Calculated properties

formula & space group & system & theory & remark & result \\
\hline
Li$_2$Cd$_3$S$_4$ (lithium cadmium sulfide) & P4$_2$/nmc, #137 & - & r2SCAN+rVV10 & - & ρ$_{calc}$ 4.05 g cm⁻³; crystal binding energy relative to isolated atoms 3.17 eV atom⁻¹ \\
Cs$_2$Sr$_2$Nb$_3$O$_{10}$ (cesium strontium niobium oxide) & I4/mmm, #139 & - & r2SCAN+rVV10 & - & elastic shear modulus 56 GPa; Young's modulus 140 GPa \\
Ba$_3$Nb$_2$VO$_9$ (barium niobium vanadium oxide) & P6$_3$mc, #186 & (10$\bar{1}$0)-oriented surface & the study of adsorption in HSE06 (starting from r2SCAN's structures) & - & energy of adsorption of CO from the Heyd–Scuseria–Ernzerhof (HSE06) functional -1.02 eV \\
YHfRu$_2$ intermetallic & Fm$\bar{3}$m, #225 & - & r2SCAN meta-GGA & - & ρ$_{calc}$ 10.82 g cm⁻³; decomposition energy (negative if stable) 52 meV atom⁻¹; crystal binding energy relative to isolated atoms 6.32 eV atom⁻¹; N(E$_F$) 0.40 per eV per atom \\
Au$_2$SiS$_3$ & P$\bar{1}$, #2 & - & HSE06 hybrid DFT & - & calculated min. direct gap 3.39 eV \\
Hf$_2$ReZn intermetallic & Fm$\bar{3}$m, #225 & (111)-oriented surface & RPBE & - & RPBE ΔE$_{ads}$(*Cl) -2.05 eV; RPBE adsorption energy of OH -1.51 eV; RPBE adsorption energy difference ΔE_Cl − ΔE_OH -0.53 eV \\
copper metavanadate & Pbam, #55 & - & r2SCAN+U+rVV10 & - & calculated bandgap 2.08 eV \\
Ba$_2$Ac$_5$As$_3$S$_4$ & I4/mmm, #139 & - & r2SCAN meta-GGA & - & formation enthalpy -2.12 eV atom⁻¹ \\
Ti$_6$PdAu intermetallic & Pm$\bar{3}$, #200 & - & DFT (PBEsol) & - & net magnetization 0.00 μ_B/atom \\
La$_{12}$Cu$_{11}$Sb$_{16}$ (lanthanum copper antimonide) & P$\bar{4}$, #81 & (121)-oriented surface & r2SCAN meta-GGA & - & specific surface energy 0.95 J/m^2 \\
Ba$_8$Ti$_6$O$_{19}$(O$_2$) & P4/nmm, #129 & - & r2SCAN+U+rVV10 & - & net magnetization 0.00 μ_B/atom \\
ScNi$_4$Ge (scandium nickel germanide) & Cccm, #66 & - & r2SCAN meta-GGA & - & bulk modulus 174 GPa \\
Cd$_2$Sn$_2$TeI$_6$ & P$\bar{3}$m1, #164 & - & r2SCAN+rVV10 & - & ρ$_{calc}$ 5.59 g cm⁻³; decomposition energy (negative if stable) 14 meV atom⁻¹; crystal binding energy relative to isolated atoms 2.46 eV atom⁻¹ \\
LiScHfZrS6 & C2 & neutral S vacancy & r2SCAN+rVV10 & - & vacancy-induced change in total magnetic moment 0.00 Bohr magnetons \\
Ag8MnGa7O8SeS7 & P1 & - & r2SCAN meta-GGA & - & bulk modulus 37 GPa \\
Ti$_2$W$_2$AlC$_3$ (titanium tungsten aluminum carbide) & R$\bar{3}$m, #166 & - & r2SCAN meta-GGA & - & net magnetization 0.00 μ_B/atom \\
Nb$_7$C$_6$ (niobium carbide) & R$\bar{3}$, #148 & - & DFT (PBEsol) & - & volume per atom 11.8 Å³ per atom \\
BiMgTaO$_6$ (bismuth magnesium tantalum oxide) & P4$_2$nm, #102 & - & r2SCAN meta-GGA & with spin-orbit coupling & decomposition energy (negative if stable) 51 meV atom⁻¹ \\
Hf$_3$Au$_4$Sn$_4$ intermetallic & I$\bar{4}$2m, #121 & - & r2SCAN meta-GGA & - & calculated bandgap 0.48 eV \\
Rb$_4$ZnTe$_5$ (rubidium zinc telluride) & Ibam, #72 & - & r2SCAN+rVV10 & - & net magnetization 0.00 μ_B/atom \\
Ba$_3$SrGe$_2$ (barium strontium germanide) & P$\bar{6}$2m, #189 & (11$\bar{2}$2)-oriented surface & r2SCAN meta-GGA & - & specific surface energy 0.54 J/m^2 \\
DyIn3O6 & I212121 & (101) surface & r2SCAN meta-GGA & - & specific surface energy 1.30 J/m^2 \\
Ca2Ge & Fm-3m & - & r2SCAN meta-GGA & - & net magnetization 0.00 μ_B/atom \\
Sc$_4$RuPd$_3$ intermetallic & P4/mmm, #123 & - & r2SCAN meta-GGA & - & elastic shear modulus 49 GPa; Young's modulus 130 GPa \\